Calculated properties

1. cubic diamond (carbon), substitutional Ir impurity (Ir<sub>C</sub>), lowest-energy configuration for each charge state: DD-r2SCAN isotropic principal value of the elastic dipole (positive if it expands the crystal) (charge +1, Fermi level at the valence band top) 39.0 eV
2. amorphous SiO<sub>2</sub> (densified), reaction Si-O + H2O → Si-OH + H-O of one molecule with one Si-O bond, scission of one 1.64 Å bond chosen for its low-energy product, with 4 O around the attacked silicon and 2 Si subtending 123° at the leaving oxygen: r2SCAN on r2SCAN+rVV10 geometries (remark: barely checked against measurements; the glass is a bond-switching model; probably about 0.2 eV too low, to judge by coupled cluster on molecules) transition-state energy (relative to the free gas and the empty glass) 1.08 eV, activation barrier (from the molecule's lowest state beside the bond) 0.92 eV
3. bare Cu(111) surface, chlorotrimethylsilane adsorbed, supercell area of 0.88 nm²: r2SCAN+rVV10 molecular adsorption energy (negative if bound) -0.57 eV
4. potassium in Cmcm, r2SCAN-optimized geometry with lattice parameters a < b < c: r2SCAN + Boltzmann transport with a constant mean free path (remark: not checked against measurements; in the main functional it relaxed into a higher symmetry) transverse orbital magnetoresistance Δρ/ρ (averaged over three axes, with field times mean free path at 100 T nm) 0.60 %, transverse orbital magnetoresistance Δρ/ρ (averaged over three axes, with field times mean free path at 1000 T nm) 8.3 %, longitudinal orbital magnetoresistance Δρ/ρ (averaged over three axes, with field times mean free path at 100 T nm) 0.005 %, longitudinal orbital magnetoresistance Δρ/ρ (averaged over three axes, with field times mean free path at 1000 T nm) 0.009 %
5. hydroxylated α-Al<sub>2</sub>O<sub>3</sub>(0001) slab carrying 15.3 bridging OH groups per square nanometer of surface, O atom (in C2H6AlO3; bonded to O and Al; accepting an H bond from O) of the adsorbed product of the step O-AlMe2* + O3 → O-AlMe(OOOMe)* (earlier: AlMe3 monomer binds at O-H and loses Me as CH4), adsorption density 0.73 nm⁻²: r2SCAN+rVV10 (remark: the product may have lower forms) bond length O-O 1.43 Å, bond length O-Al 1.85 Å, hydrogen-bond length from H to its acceptor (accepted from O) 1.83 Å, height above the adsorbate-free surface's top heavy atom 2.2 Å
6. Sc-doped tetragonal (P42/nmc) ZrO<sub>2</sub> with Sc on 6.25% of cation sites and compensating vacancies on 1.56% of O sites, lattice-matched to the polar phase's (001) plane under -1% biaxial strain, own minimum-energy orientation, cation disorder from a single Zr<sub>30</sub>Sc<sub>2</sub>O<sub>63</sub> SQS: r2SCAN+rVV10 (remark: not checked against measurements) shortest edge of the pseudocubic cell 5.009 Å, middle edge of the pseudocubic cell 5.093 Å, longest edge of the pseudocubic cell 5.208 Å
7. clean InP(110) slab, Ga atom (in C2H6Ga; bonded to 2 C, and to P of the surface) of reacted GaMe3 (split into C2H6Ga (on P) and CH3 (on In)), adsorption density 0.68 nm⁻²: HSE06 ΔSCF on r2SCAN+rVV10 geometries (remark: not checked against measurements; other products may be lower) core-level Ga 2p3/2 binding-energy shift (relative to Ga bonded to 3 C in gaseous GaMe3) -0.72 eV
8. TiN (100), bare, reaction APTES → Si(OEt)2(C3H8N)* + OEt* (APTES = (3-aminopropyl)triethoxysilane), supercell area of 1.16 nm²: optB88-vdW//r2SCAN+rVV10 (remark: not checked against measurements; the product is barely a minimum) reaction energy (from the separated reactants to the adsorbed products) -2.07 eV
9. ordered Hf<sub>0.5</sub>Zr<sub>0.5</sub>O<sub>2</sub> in Pc, Zr vacancy defect (Vac<sub>Zr</sub>), polar orthorhombic phase, Hf and Zr in alternate (001) planes, charge -1, spin 1/2, about C1 symmetry, nucleus: Zr with 7 O at 2.09 to 2.32 Å, 2.98 Å from the atom with the most spin: PBEsol on HSE06 geometries (remark: the state is in doubt; the isotropic part is numerically unsure by about 3 MHz; the isotropic part lacks core polarization) isotropic ⁹¹Zr hyperfine coupling a -20.1 MHz
10. germanium, interstitial F atom (F<sub>i</sub>), lowest-energy configuration for each charge state: DFT-HSE06 transition level above the valence band top at a hydrostatic volume change of -1.5% (+1/-1) 0.110 eV, transition level above the valence band top at a hydrostatic volume change of +1.5% (+1/-1) 0.194 eV, transition level above the valence band top at +2% biaxial strain in the (001) plane in the most favourable orientation (+1/-1) 0.050 eV, transition level above the valence band top at -1% strain under uniaxial stress along [110] in the most favourable orientation (+1/-1) 0.086 eV, transition level above the valence band top at +1% strain under uniaxial stress along [110] in the most favourable orientation (+1/-1) 0.146 eV
11. beta-silicon nitride, Ir replacing Si (Ir<sub>Si</sub>), charge +1, atom: N with 2 Si at 1.74 to 1.76 Å and 1 Ir at 1.84 Å, 1.8 Å from the defect: DFT-r2SCAN Bader charge of N (ground state) -1.64 e, change in the Bader charge of N (from the perfect crystal) 0.67 e
12. monoclinic As2Se3 in P21/c, Sn on Se's site, on the 4e site with 2 As neighbours at a mean 2.41 Å: r2SCAN+rVV10 with HSE06 band edges (remark: a charge may not be stable) transition level above valence band (+2/+1) 0.73 eV, transition level below conduction band (+2/+1) 1.27 eV, transition level above valence band (+1/0) 0.74 eV, transition level below conduction band (+1/0) 1.25 eV, transition level above valence band (0/-1) 1.57 eV, transition level below conduction band (0/-1) 0.43 eV
13. single N-for-O substitution in an amorphous InGaZnO<sub>4</sub> model obtained by cooling at 3 K ps⁻¹, O site, defect-free cell: d(O–Zn) = 1.96 Å, d(O–Ga) = 2.02 Å, d(O–In) = 2.19, 2.26 Å: HISS (remark: a learned potential made the glass; not checked against measurements, and a related check on crystals missed; a single hole may be bound too weakly; one site in one model) effective correlation energy U -0.24 eV
14. short-circuited TiN(001)/PbTiO<sub>3</sub>(001)/TiN(001) heterostructure with PbTiO<sub>3</sub> in the tetragonal P4mm phase, 16 cation planes thick, ending in TiO2 below and PbO above, rock-salt TiN strained to fit the film, abrupt single-domain model, polarized away from the top interface: RPBE on r2SCAN+rVV10 geometries (remark: the same calculation in HSE06 missed its lab check; the electrode is strained by up to 8.1%; sensitive to the k-mesh; carriers spilled into the film in r2SCAN+rVV10, so barriers and fields reflect a pinned band edge, not the interface) electron barrier (interface that the polarization points away from) -0.11 eV, electron barrier (interface that the polarization points toward) -0.33 eV, hole barrier (interface that the polarization points away from) 1.84 eV, hole barrier (interface that the polarization points toward) 2.06 eV
15. reaction NiI<sub>2</sub>(g) + e⁻ → NiI(g) + I⁻(g): CCSD(T)//ωB97X-D3(BJ) (remark: not checked against measurements) thermochemical threshold energy at 0 K -0.56 eV
16. a free-standing (100) film of 8 cation layers cut from anatase (I41/amd) TiO2, 2×1 cell, with 4 × (O replaced by 2 F) on each face per 72 Å² cell: r2SCAN+rVV10 (remark: not checked against measurements) effective coordination number in cation layer 1 (counted from the surface, mean of both faces) 5.5, effective coordination number in cation layer 2 (counted from the surface, mean of both faces) 5.9, effective coordination number in cation layer 3 (counted from the surface, mean of both faces) 5.9, effective coordination number in cation layer 4 (counted from the surface, mean of both faces) 6.0
17. gas-phase ion-pair formation e⁻ + Al(SiMe3)Cl2 → AlCl2⁻ + SiMe3⁺ + e⁻: PBE0-D3(BJ)//ωB97X-D3(BJ) (remark: not checked against measurements) thermochemical threshold energy at 0 K 7.00 eV
18. 180° DW on (11-20) in wurtzite-type Al<sub>0.750</sub>Sc<sub>0.250</sub>N, armchair domain wall, single random-alloy snapshot (240 sites): HSE06 on r2SCAN+rVV10 geometries (remark: not checked against measurements) wall energy 237 mJ/m², mean barrier for the wall to move one step, held flat 195 mJ/m²
19. aqueous oxidation of the Si-Si bond of SiH2(OH)-SiH2CH3 (a cluster model of carbon-doped silicon) by HO2⁻, 3 more waters included explicitly, 1 mol dm⁻³ etchant, oxidation proceeds stepwise: PBE0-D3(BJ)/SMD//B3LYP-D4 (remark: this method missed its lab check) Gibbs energy barrier at 25 °C (largest rise from the reactants or any minimum reached first) 38.2 kJ/mol, log10 of the Eyring rate per bond in s⁻¹ (25 °C, 1 mol/L of etchant) 6.1
20. iridium, diffusion of Ir-site Ti via Ir vacancies, path: the lowest for long-range travel: DFT-PBEsol (remark: a rival form or path lies close; this method missed its lab check) migration barrier at a hydrostatic volume change of -1.5% 2.867 eV, migration barrier at a hydrostatic volume change of +1.5% 2.631 eV, migration barrier at -2% biaxial strain in the (111) plane in the most favourable orientation 2.860 eV, migration barrier at +2% biaxial strain in the (111) plane in the most favourable orientation 2.439 eV, migration barrier at -1% strain under uniaxial stress along [100] in the most favourable orientation 2.679 eV, migration barrier at +1% strain under uniaxial stress along [100] in the most favourable orientation 2.570 eV
21. nitrogen substituting for oxygen in amorphous indium gallium zinc oxide (In:Ga:Zn = 3:1:1): DFT-HSE06 (remark: a learned potential made the glass; not checked against measurements, and a related check on crystals missed) standard deviation over sites of the reaction energy of filling the O vacancy (from ½N2, charge 0 when empty and -1 when filled, Fermi level at the conduction band minimum) 0.59 eV
22. aqueous [PO3(OH)]²⁻, tetrahedral, singlet: B3LYP-D4/C-PCM with no outer waters O-H bond length of the most positive H 0.970 Å, zero-point energy 65.9 kJ/mol, coordination number of P 4
23. SiH<sub>4</sub>(ads) → SiH<sub>3</sub>(ads) + H(ads) on Mo(110) at a (CH<sub>3</sub>)<sub>3</sub>CN precoverage of 1.7 nm⁻², A = 1.75 nm²: optB88-vdW//rev-vdW-DF2 (remark: not checked against measurements; an adsorbed state may be short-lived; it may split as it lands) reaction energy (each species adsorbed separately) -0.38 eV
24. reaction of adsorbed MoCl<sub>5</sub> with adsorbed H to give adsorbed MoCl<sub>4</sub> and HCl on the Si-terminated hexagonal MoSi<sub>2</sub>(10-11) surface: harmonic transition-state theory on RPBE//rev-vdW-DF2 (remark: the surface itself rearranges; the saddle is only one stage's, and another may be higher; DFT didn't follow the whole path) log10 of the forward rate constant in s⁻¹ (200 °C, per site at unit coverages) 0.7, log10 of the forward rate constant in s⁻¹ (300 °C, per site at unit coverages) 3.1, log10 of the forward rate constant in s⁻¹ (400 °C, per site at unit coverages) 4.9, log10 of the backward rate constant in s⁻¹ (300 °C, per site at unit coverages) 4.8
25. bare Ru(0001) surface, bis(diethylamino)silane adsorbed on a full inhibitor layer of aniline (bound by aniline → C6H6N* + ½ H2; 1.9 per nm²), supercell area 1.57 nm², p<sub>gas</sub> = 10 Pa: transition-state theory on optB88-vdW//r2SCAN+rVV10 (remark: not checked against measurements; with estimated vibrations) log10 of the equilibrium fractional coverage by the intact molecule, ignoring reactions (250 °C) 0.0
26. gaseous AlMe3(PH3), name: trimethyl(phosphine)aluminium: ωB97M-V without VV10//ωB97X-D3(BJ) dipole moment 3.50 D
27. gas-phase dissociation InCl2(OSiMe3)⁻ → InCl2 + OSiMe3⁻: ωB97M-V//ωB97X-D3(BJ) (remark: not checked against measurements) dissociation energy at 0 K 3.07 eV
28. O-decorated Σ7(321)/[-111] STGB in bcc-W, interstitial segregant, 1.06 atoms/nm² of boundary: LAK + Landauer transport (remark: the same calculation in r2SCAN missed its lab check on pure metals' clean boundaries; may not be converged) specific resistance added to the clean boundary's 0.14 fΩ m², specific resistance 1.51 fΩ m², mean electron reflection probability 52.3 %, Landauer conductance per area 0.3463 ×10¹⁵ S/m²
29. aqueous cleavage of the Si-Si bond of Si(SiH3)(PH2)(OH)-SiH3 (a cluster model of silicon with phosphorus) by OH⁻, with 3 extra explicit water molecules and 1 M etchant, via an associative route: B3LYP-D4/C-PCM (remark: this method missed its lab check) Gibbs energy rise at 25 °C (between the two points that set ωB97M-V's barrier) 70.6 kJ/mol
30. atomic N adsorbed on Co/Si-terminated CoSi2(110): rev-vdW-DF2 (remark: this method missed its lab check) formation energy (against NH3(g) and H2(g)) 0.49 eV
31. gaseous Al(tBu)2⁺, cation of: bis(tert-butyl)aluminium: ωB97M-V//ωB97X-D3(BJ) ground-state spin multiplicity 1
32. MoOBr<sub>4</sub> in P-1: rev-vdW-DF2 (remark: not checked against measurements; has imaginary modes) harmonic free energy of formation at 200 °C (from solid Mo and O2 gas at 1 bar and Br2 gas at 1 bar) -0.693 eV/atom, harmonic free energy of formation at 300 °C (from solid Mo and O2 gas at 1 bar and Br2 gas at 1 bar) -0.630 eV/atom, harmonic free energy of formation at 400 °C (from solid Mo and O2 gas at 1 bar and Br2 gas at 1 bar) -0.568 eV/atom